trigonal Mo₂SbTe₃ (space group No. 156) by PBE+D3(BJ) => crystal density 8.708 g cm⁻³, mean nearest-neighbor separation 2.815 Å, lattice parameter a 3.357 Å, c 27.22 Å, mean radius of the first coordination shell around the molybdenum site 2.750 Å
RbScHf2O6 (space group Amm2) by DFT (r2SCAN) => crystal density 7.016 g cm⁻³, mean nearest-neighbor separation 2.093 Å, lattice parameter a 8.145 Å, b 5.696 Å, c 5.952 Å, mean distance d_avg of the 20 nearest atoms from the Rb site 3.254 Å
trigonal Cd₂Hg₃ZnTe₆ (space group No. 156), P3m1 order with 30% unlike pairs by DFT (r2SCAN) => crystal density 6.687 g cm⁻³, mean nearest-neighbor separation 2.794 Å, lattice parameter a 4.595 Å, c 45.03 Å
cubic Sr2NiWO6 (space group Fm-3m) by DFT (r2SCAN) => crystal density 6.937 g cm⁻³, mean nearest-neighbor separation 2.104 Å, lattice parameter a 7.894 Å, mean distance d_avg of the 6 nearest atoms from the Ni site 2.028 Å [experiment: Sr2NiWO6 (tetragonal double perovskite, I4/m): density 6.97 g/cm³ (powder, nanostructure, 292 K, X-ray density, nanocrystalline, 49 nm crystallites, XRD Rietveld refinement)]
hexagonal SnGe (space group No. 194) by DFT (PBE) => crystal density 6.325 g cm⁻³, mean nearest-neighbor separation 2.929 Å, lattice parameter a 4.102 Å, c 6.896 Å, d_min(Sn–any atom) 2.929 Å
hexagonal BaLa₃P₃S (space group No. 187) by DFT (PBE) => crystal density 4.198 g cm⁻³, mean nearest-neighbor separation 2.951 Å, lattice parameter a 5.111 Å, c 11.87 Å, mean radius of the first coordination shell around the phosphorus site 2.963 Å
tetragonal Hf₂ZrNbO₈ (space group No. 111) by DFT (PBE) => crystal density 8.271 g cm⁻³, mean nearest-neighbor separation 2.044 Å, lattice parameter a 5.089 Å, c 5.186 Å, mean distance d_avg of the 4 nearest atoms from the Nb site 1.986 Å
rhombohedral In₂PAs (space group No. 160) by DFT (PBE) => crystal density 4.974 g cm⁻³, mean nearest-neighbor separation 2.607 Å, lattice parameter a 4.293 Å, c 21.05 Å, mean distance d_avg of the 4 nearest atoms from the As site 2.656 Å
rhombohedral TiWZrC₂ (space group No. 160) by DFT (r2SCAN) => crystal density 8.983 g cm⁻³, mean nearest-neighbor separation 2.166 Å, lattice parameter a 3.136 Å, c 22.59 Å, mean distance d_avg of the 6 nearest atoms from the Zr site 2.325 Å
monoclinic SnGe₂Se₃ (space group No. 8) by DFT (r2SCAN) => crystal density 5.506 g cm⁻³, mean nearest-neighbor separation 2.655 Å, lattice parameter a 7.567 Å, b 4.014 Å, c 9.963 Å, angle between the a and c axes of the conventional cell 93.28 °
tetragonal Ga₄SbAs₃ (space group No. 121) by DFT (PBE) => crystal density 5.138 g cm⁻³, mean nearest-neighbor separation 2.517 Å, lattice parameter a 5.872 Å, c 11.72 Å, mean distance d_avg of the 4 nearest atoms from the Sb site 2.648 Å
trigonal InGaAs₂ (space group No. 156) by DFT (PBEsol) => crystal density 5.455 g cm⁻³, mean nearest-neighbor separation 2.503 Å, lattice parameter a 4.142 Å, c 6.850 Å, mean distance d_avg of the 4 nearest atoms from the As site 2.549 Å
ZrWO5 (space group Pm) by DFT (r2SCAN) => crystal density 6.152 g cm⁻³, mean nearest-neighbor separation 1.897 Å, lattice parameter a 3.884 Å, b 3.794 Å, c 6.553 Å, angle between the a and c axes of the conventional cell 96.98 °
tetragonal LuNbO₄ (space group No. 115) by DFT (PBE) => crystal density 8.001 g cm⁻³, mean nearest-neighbor separation 2.071 Å, lattice parameter a 3.566 Å, c 5.415 Å, mean distance d_avg of the 4 nearest atoms from the Lu site 2.141 Å
CoPd3Ge2Si2 (space group P4mm) by DFT (PBEsol) => crystal density 8.639 g cm⁻³, mean nearest-neighbor separation 2.460 Å, lattice parameter a 4.697 Å, c 5.051 Å, mean distance d_avg of the 10 nearest atoms from the Pd site 2.664 Å
W9Zr (space group P-6m2) by DFT (PBEsol) => crystal density 17.58 g cm⁻³, mean nearest-neighbor separation 2.764 Å, lattice parameter a 2.764 Å, c 24.92 Å, mean distance d_avg of the 12 nearest atoms from the W site 2.853 Å
hexagonal GaBNAs (space group No. 187) by PBE+D3(BJ) => crystal density 4.195 g cm⁻³, mean nearest-neighbor separation 1.901 Å, lattice parameter a 3.292 Å, c 7.146 Å, mean distance d_avg of the 3 nearest atoms from the As site 1.901 Å
AgGaS2 (space group R3m) by DFT (PBE) => crystal density 5.123 g cm⁻³, mean nearest-neighbor separation 2.456 Å, lattice parameter a 3.618 Å, c 20.74 Å, d_min(Ag–any atom) 2.419 Å [experiment: AgGaS2 (chalcopyrite, I-42d): density 4.7 g/cm³ (298 K)]
monoclinic HfTiS₄ (space group No. 10) by PBE+D3(BJ) => crystal density 4.954 g cm⁻³, mean nearest-neighbor separation 2.449 Å, lattice parameter a 5.637 Å, b 3.492 Å, c 6.038 Å, angle between the a and c axes of the conventional cell 90.04 °
AlLuO3 (space group C2/m) by DFT (PBE) => crystal density 6.288 g cm⁻³, mean nearest-neighbor separation 1.915 Å, lattice parameter a 15.64 Å, b 3.225 Å, c 5.522 Å, angle between the a and c axes of the conventional cell 108.6 ° [experiment: AlLuO3 (perovskite, Pnma): density 8.34 g/cm³ (single crystal)]
tetragonal Mg₂BiTaN₄ (space group No. 119) by DFT (PBEsol) => crystal density 8.549 g cm⁻³, mean nearest-neighbor separation 2.192 Å, lattice parameter a 4.498 Å, c 9.494 Å, mean distance d_avg of the 6 nearest atoms from the Ta site 2.195 Å
orthorhombic ScNbGe₂ (space group No. 31) by DFT (PBE) => crystal density 6.610 g cm⁻³, mean nearest-neighbor separation 2.641 Å, lattice parameter a 3.803 Å, b 7.070 Å, c 5.291 Å, mean distance d_avg of the 9 nearest atoms from the Ge site 2.748 Å
cubic Fe₃Au (space group No. 221) by DFT (PBEsol) => crystal density 11.86 g cm⁻³, mean nearest-neighbor separation 2.623 Å, lattice parameter a 3.709 Å, mean distance d_avg of the 12 nearest atoms from the Fe site 2.623 Å
SnZnSe2 (space group R-3m) by DFT (PBEsol) => crystal density 6.412 g cm⁻³, mean nearest-neighbor separation 2.749 Å, lattice parameter a 3.967 Å, c 19.50 Å, mean distance d_avg of the 6 nearest atoms from the Zn site 2.683 Å
orthorhombic Ga₃RuC₄ (space group No. 71) by DFT (PBEsol) => crystal density 6.564 g cm⁻³, mean nearest-neighbor separation 1.810 Å, lattice parameter a 3.064 Å, b 4.103 Å, c 14.42 Å, mean radius of the first coordination shell around the gallium site 2.400 Å
trigonal AgSbBr₄ (space group No. 156) by PBE+D3(BJ) => crystal density 4.883 g cm⁻³, mean nearest-neighbor separation 2.770 Å, lattice parameter a 4.791 Å, c 9.397 Å, mean distance d_avg of the 3 nearest atoms from the Br site 2.951 Å
hcp Si (space group No. 194) by rev-vdW-DF2 => crystal density 3.170 g cm⁻³, mean nearest-neighbor separation 2.711 Å, lattice parameter a 2.711 Å, c 4.624 Å, d_min(Si–any atom) 2.711 Å [experiment: Si (Fd-3m): density 2.35 g/cm³ (Li-drifted detector material); Si (Si-IV (2H, hexagonal diamond, lonsdaleite), P63/mmc): c = 6.34 Å (film, epitaxial on wurtzite GaP, X-ray diffraction)]
Cs2YAuCl6 (space group Fm-3m) by DFT (PBE) => crystal density 3.985 g cm⁻³, mean nearest-neighbor separation 2.895 Å, lattice parameter a 10.84 Å, mean distance d_avg of the 12 nearest atoms from the Cs site 3.833 Å
AlIn3N4 (space group Cm) by DFT (LDA) => crystal density 6.433 g cm⁻³, mean nearest-neighbor separation 2.006 Å, lattice parameter a 12.49 Å, b 3.391 Å, c 5.892 Å, angle between the a and c axes of the conventional cell 117.8 °
tetragonal MnPd₆Ni₅ (space group No. 123) by DFT (PBE) => crystal density 10.09 g cm⁻³, mean nearest-neighbor separation 2.636 Å, lattice parameter a 2.748 Å, c 21.51 Å, mean distance d_avg of the 12 nearest atoms from the Pd site 2.679 Å
rhombohedral SiSn (space group No. 160) by DFT (r2SCAN) => crystal density 4.495 g cm⁻³, mean nearest-neighbor separation 2.545 Å, lattice parameter a 4.232 Å, c 73.42 Å, mean distance d_avg of the 4 nearest atoms from the Sn site 2.668 Å
TaW3S7Se (space group P3m1) by rev-vdW-DF2 => crystal density 7.697 g cm⁻³, mean nearest-neighbor separation 2.442 Å, lattice parameter a 3.224 Å, c 24.83 Å, mean distance d_avg of the 6 nearest atoms from the Ta site 2.455 Å